La2PdPt3Sn2(11-20) in P3m1, no. 156, 11.5 Å thick layer by r2SCAN meta-GGA -> work function 3.69 eV
AgInSeTe(010) in Cc, no. 9, 13.3 Å thick layer by WC -> E_vac − E_VBM 5.18 eV
CSSc2 in P63/mmc, no. 194 by r²SCAN+rVV10 -> electronic density of states near the Fermi level (within about 0.2 eV) 0.029 states/eV per atom
SrAg6As2 in P4/mmm, neutral Sr vacancy, 36-atom cell by GGA-PBEsol -> electronic density of states near the Fermi level (within about 0.4 eV) 0.333 states/eV per atom